crystal  space group  system  theory  remark  result  experiment
tetragonal intermetallic MgCeSn  I4/mmm  +2% biaxial strain parallel to (100)  PET-OMat-S (machine-learned potential)  without LO-TO splitting  ω_max(Γ) 209 cm⁻¹  -
rhombohedral ordered Sn0.6Si0.3Ge0.1  R3m  at p = 3 GPa  PBE0  -  calculated Eg^dir 0.905 eV  -
tetragonal intermetallic InPtAl5  P4/mmm  -  r²SCAN+rVV10  -  volume per atom 18 Å^3/atom  -
tetragonal ScTaO4 (scandium orthotantalate)  I-4m2  -2.25% strain applied along the [001] axis  DFT-LDA  without LO-TO splitting  ω_max(Γ) 701 cm⁻¹  -
cubic Mg3SiO  Pm-3m  -  DFT (PBEsol)  -  lowest zone-center optical phonon frequency (negative if imaginary) 170.9 cm⁻¹  -
trigonal Ti2WSiC4  P3m1  -  RPA@r²SCAN  -  heat of formation 0.1 eV/atom  -
triclinic PtTeClF  P-1  -  rVV10  -  average F nearest-neighbor distance 2.110 Å  -
tetragonal ordered Sr1.5Ca0.5Cu  P4/mmm  -  hybrid DFT (HSE06)  -  volume per atom 35 Å^3/atom  -
Al3PAs2  P63mc  -  hybrid DFT (HSE06)  -  calculated Eg^dir 2.661 eV  -
orthorhombic intermetallic La2AuZn3  Pmm2  -  DFT (r2SCAN)  -  calculated E_gap 0.0 eV  -
tetragonal magnesium gold gallium selenide Mg2AuGaSe4  I-42m  -  AM05  -  directionally averaged hole effective mass (harmonic mean) 0.402 m_0  -
RhAs2  P21/c  -  PET-OMat-S (machine-learned potential)  -  κl,avg (300 K) 23.66 W/m-K; isotopically pure lattice thermal conductivity κ_pure at 300 K, averaged over x, y and z 23.66 W/m-K  -
tetragonal intermetallic Nb3Ru4Ag  I4/mmm  -  DFT (r2SCAN)  -  volume per atom 16 Å^3/atom  -
trigonal rubidium mercury aluminum fluoride RbHgAlF6  P312  -  DFT (PBEsol)  -  ε(0) 7  -
MgZnO2  P4/nmm  at 3 GPa  revPBE0  -  calculated E_gap 4.7 eV  Mg0.5Zn0.5O (alloy): band gap = 4.5 eV (film)
cubic intermetallic CoCuAl2  Fm-3m  -  SCAN  -  volume per atom 12 Å^3/atom  -
Ag3BiSe4  C2/m  -  DFT (r2SCAN)  -  volume per atom 23 Å^3/atom  -
Sr2AlAsO6  Fm-3m  -  DFT (PBEsol)  -  ε(0) 18  -
monoclinic Al5GaP5As  Cm  -  PET-OMat-S (machine-learned potential)  without LO-TO splitting  ω_max(Γ) 434 cm⁻¹  -
MgCd2ZnTe4  R3m  -  DFT (r2SCAN)  -  volume per atom 33 Å^3/atom  -
Pb4CdSTe4  R3m  +2.4% shear strain between [11-20] and [1-100]  DFT (r2SCAN)  without LO-TO splitting  ω_max(Γ) 192 cm⁻¹  -
3R-NbS2  R3m  -1% biaxial strain in the (0001) plane  r²SCAN+D3(BJ)  -  length of lattice vector a 3.299 Å; lattice parameter c 18.23 Å; crystallographic density Dx 4.553 g/cm3; mean nearest-neighbour (NN) spacing 2.463 Å; shortest Nb–X distance (X in the first shell) 2.462 Å; distance from niobium to the furthest atom in its first coordination sphere 2.466 Å  unstrained NbS2 (R3m): a = 3.34, c = 17.86 Å; unstrained NbS2 (rhombohedral, R3m): density = 4.4 g/cm³ (298 K)
orthorhombic Ca2GeO4 (dicalcium germanate)  Pbam  -  vdW-DF3-opt1  -  average electron effective mass 0.39 m_0  -
orthorhombic Si4C3Ge  Pmm2  -1% biaxial strain parallel to (001)  r²SCAN+SOC  -  DOS within ~0.2 eV of EF 0.100 states/eV per atom; mean in-plane stress (negative in compression) -3.283 GPa  -